Computed values

Q: What does RPBE+D3 give for Cd2Br3Cl (Fmm2)?
A: The harmonic mean of the directional hole effective masses is 1.022 m0.

Task: estimate the DFT-PBEsol result for ordered K0.5Na0.5Al0.5Ga0.5Te2 (#23).
Answer: harmonic mean of the directional hole effective masses 0.520 m0, G_VRH 13.22 GPa, Hill-averaged Young's modulus 33.27 GPa, highest Gamma-point phonon wavenumber of the calculated cell 309.7 cm⁻¹, KNaAl2Te4–KNaGa2Te4 mixing energy (I422 endmembers as reference) 0.973 meV per atom and isotropic Poisson ratio (VRH) 0.259

Q: What does DFT (r2SCAN) give for Mo2S3Se (P2/m)?
A: The harmonic mean of the directional hole effective masses is 0.746 m0.

Q: What does DFT-PBE give for ordered Ga0.2Al0.8P (#44)?
A: The harmonic mean of the directional hole effective masses is 0.319 m0.

In experiments on ScAlO3 (perovskite, Pnma), the shear modulus is 140 GPa (isotropic aggregate value).
Task: estimate the DFT (LDA) result for scandium aluminate (#161).
Answer: harmonic mean of the directional hole effective masses 1.077 m0, G_VRH 108.0 GPa, Hill-averaged Young's modulus 274.8 GPa, elastic stiffness constant C11 402.1 GPa and elastic stiffness constant C12 189.7 GPa

Task: estimate the DFT (LDA) result for ordered Cs0.5K0.5CdCl3 (#225) (remark: doubtful).
Answer: harmonic mean of the directional hole effective masses 0.536 m0

Task: estimate the DFT (r2SCAN) result for TaNbN2 (Pc).
Answer: harmonic mean of the directional hole effective masses 0.193 m0 and NbN–TaN mixing energy (I41md endmembers as reference) -2.982 meV per atom

Q: What does WC give for CdZn3S3Se (R3m)?
A: The harmonic mean of the directional hole effective masses is 0.349 m0.

Q: What does mBJ give for K1 O1 S1 Y1 (#10)?
A: The harmonic mean of the directional hole effective masses is 0.783 m0.

Task: estimate the DFT-PBEsol result for ordered BaTe0.5S0.5 (#123).
Answer: harmonic mean of the directional hole effective masses 0.379 m0, highest Gamma-point phonon wavenumber of the calculated cell 135.1 cm⁻¹ and BaS–BaTe mixing energy (Fm-3m endmembers as reference) 89.55 meV per atom

Task: estimate the PBEsol+D3(BJ) result for MgZn2S2Se (P3m1).
Answer: harmonic mean of the directional hole effective masses 0.338 m0

Task: estimate the DFT (LDA) result for Sc2YInO6 (R3) (remark: doubtful).
Answer: harmonic mean of the directional hole effective masses 1.727 m0

Q: What does DFT (LDA) give for a sheet of α-SnSe (Pnma) (3 layers)?
A: The harmonic mean of the directional hole effective masses is 0.207 m0.

Q: What does PBEsol+D3 give for a sheet of MgPb3I8 (P2/m) (1 layer)?
A: The harmonic mean of the directional hole effective masses is 1.422 m0.

Q: What does PBE+D3(BJ) give for As1 I1 Mg2 (#160) (remark: doubtful)?
A: The harmonic mean of the directional hole effective masses is 0.296 m0.

Task: estimate the PBE+D3(BJ) result for a sheet of S6 Sn2 Ti1 (#12) (layer number N = 1).
Answer: harmonic mean of the directional hole effective masses 0.311 m0